Simulation summary

- trigonal ScTe₂ (P-3m1, #164): r2SCAN+D4 largest principal plasma frequency 4.30 eV, ρλ product 18.2 10⁻¹⁶ Ω m², (ρλ)_min (best transport axis) 16.0 10⁻¹⁶ Ω m², resistivity × electron MFP, worst axis 25.1 10⁻¹⁶ Ω m²
- tetragonal BiNd₂ (I4/mmm, #139): r2SCAN+rVV10 largest principal plasma frequency 3.26 eV, plasma frequency anisotropy (ω_p,max − ω_p,min) 1.35 eV
- rhombohedral Bi₃Sb₄ (R-3m, #166): r2SCAN+D4 largest principal plasma frequency 10.11 eV, ρλ product 7.7 10⁻¹⁶ Ω m², (ρλ)_min (best transport axis) 7.6 10⁻¹⁶ Ω m², resistivity × electron MFP, worst axis 8.1 10⁻¹⁶ Ω m²
- tetragonal NSnTh (P4/nmm, #129): r2SCAN+rVV10 largest principal plasma frequency 5.40 eV, plasma frequency anisotropy (ω_p,max − ω_p,min) 3.67 eV
- trigonal Sb₂Te (P-3m1, #164): r2SCAN+D4 largest principal plasma frequency 9.36 eV, ρλ product 8.6 10⁻¹⁶ Ω m², (ρλ)_min (best transport axis) 8.0 10⁻¹⁶ Ω m², resistivity × electron MFP, worst axis 9.0 10⁻¹⁶ Ω m²
- rhombohedral Ca₂NbO₆Ti (R-3, #148): r2SCAN+rVV10 largest principal plasma frequency 3.44 eV
- cubic Ba₂HfNbO₆ (Fm-3m, #225): r2SCAN+rVV10 largest principal plasma frequency 3.38 eV
- orthorhombic LaTe₆Y₄ (Cmcm, #63): r2SCAN+rVV10 largest principal plasma frequency 3.41 eV, plasma frequency anisotropy (ω_p,max − ω_p,min) 2.27 eV
- ScHf (P4/nmm): r2SCAN+D4 largest principal plasma frequency 3.25 eV, ρλ product 17.6 10⁻¹⁶ Ω m², (ρλ)_min (best transport axis) 13.4 10⁻¹⁶ Ω m², resistivity × electron MFP, worst axis 47.3 10⁻¹⁶ Ω m²
- orthorhombic NSn₂Th (Cmcm, #63): r2SCAN+rVV10 largest principal plasma frequency 6.20 eV, plasma frequency anisotropy (ω_p,max − ω_p,min) 4.86 eV
- KAu8Ga14 (I4mm): r2SCAN+rVV10 largest principal plasma frequency 6.04 eV, plasma frequency anisotropy (ω_p,max − ω_p,min) 3.63 eV
- tetragonal Ni₂Sn₂Th (P4/nmm, #129): r2SCAN+rVV10 largest principal plasma frequency 4.43 eV, plasma frequency anisotropy (ω_p,max − ω_p,min) 0.68 eV
- mitrofanovite Pt3Te4 (R-3m): r2SCAN+D4 largest principal plasma frequency 4.96 eV, ρλ product 20.1 10⁻¹⁶ Ω m², (ρλ)_min (best transport axis) 16.0 10⁻¹⁶ Ω m², resistivity × electron MFP, worst axis 42.0 10⁻¹⁶ Ω m², mean in-plane plasma energy ħω_p 4.96 eV
- BaIn2Bi (Cmcm): r2SCAN+rVV10 largest principal plasma frequency 5.78 eV
- tetragonal Ag₃Au₂ (I4/mmm, #139): r2SCAN+rVV10 largest principal plasma frequency 8.66 eV
- trigonal LuTe₂ (P-3m1, #164): r2SCAN+D4 largest principal plasma frequency 3.98 eV, ρλ product 18.8 10⁻¹⁶ Ω m², (ρλ)_min (best transport axis) 17.0 10⁻¹⁶ Ω m², resistivity × electron MFP, worst axis 23.8 10⁻¹⁶ Ω m²
- hexagonal Nb₃Te₄ (P6₃/m, #176): r2SCAN+rVV10 largest principal plasma frequency 2.70 eV
- hexagonal Bi₃Nd₅ (P6₃/mcm, #193): r2SCAN+rVV10 largest principal plasma frequency 3.78 eV, plasma frequency anisotropy (ω_p,max − ω_p,min) 1.75 eV